Calculated properties

1. SnS-type SnSiSSe monolayer with Si and S on top and Sn and Se on the bottom, polar displacement along the cell diagonal, own relaxed lattice: PBEsol (remark: not checked against measurements; the gap closes away from the polar form, so it's sensitive to the k-mesh) energy relative to the polar form 74.89 meV per 4-atom cell
2. an SnS-type monolayer of SiGeSe2 (Si and Se above, Ge and Se below), in a form with no polar shift, on the polar form's lattice: r²SCAN (remark: not checked against measurements; the gap closes away from the polar form, so it's sensitive to the k-mesh) energy relative to the polar form 1041.93 meV per 4-atom cell
3. one monolayer of Ge2SSe in the SnS structure type, oriented with Ge,S above and Ge,Se below, PE phase, fixed FE cell: r²SCAN+rVV10 (remark: not checked against measurements; the gap closes away from the polar form, so it's sensitive to the k-mesh) energy relative to the polar form 757.12 meV per 4-atom cell
4. single layer PbSnS2 of SnS type (upper: Sn and S, lower: Pb and S), zero-polarization structure, full cell relaxation: LDA (remark: not checked against measurements) energy relative to the polar form 1.19 meV per 4-atom cell
5. an SnS-type monolayer of SiSe, in a form with no polar shift, on its own relaxed lattice: PBEsol (remark: not checked against measurements; the gap closes away from the polar form, so it's sensitive to the k-mesh; the gap closes, so it's sensitive to the k-mesh) energy relative to the polar form 37.84 meV per 4-atom cell
6. SnS-type SnSiSeTe monolayer with Si and Te on top and Sn and Se on the bottom, zero-polarization structure, full cell relaxation: r²SCAN (remark: not checked against measurements; the gap closes away from the polar form, so it's sensitive to the k-mesh) energy relative to the polar form 90.24 meV per 4-atom cell
7. an SnS-type monolayer of SnSiSe2 (Si and Se above, Sn and Se below), in a form that is relaxed from a start with the two planes slid opposite ways, and the metals close together between the chalcogens, on the polar form's lattice: PBEsol (remark: not checked against measurements; the gap closes away from the polar form, so it's sensitive to the k-mesh) energy relative to the polar form -261.42 meV per 4-atom cell
8. SnS-type SiGeSeTe monolayer with Si and Se on top and Ge and Te on the bottom, PE phase, fixed FE cell: PBEsol (remark: not checked against measurements; the gap closes away from the polar form, so it's sensitive to the k-mesh; the gap closes, so it's sensitive to the k-mesh) energy relative to the polar form 126.96 meV per 4-atom cell
9. SnS-type PbGeSSe monolayer with Ge and S on top and Pb and Se on the bottom, polar displacement along the cell diagonal, own relaxed lattice: r²SCAN+rVV10 (remark: not checked against measurements) energy relative to the polar form 57.87 meV per 4-atom cell
10. SnS-type PbSnSeTe monolayer with Sn and Te on top and Pb and Se on the bottom, PE phase, fixed FE cell: r²SCAN+rVV10 (remark: not checked against measurements) energy relative to the polar form 2.44 meV per 4-atom cell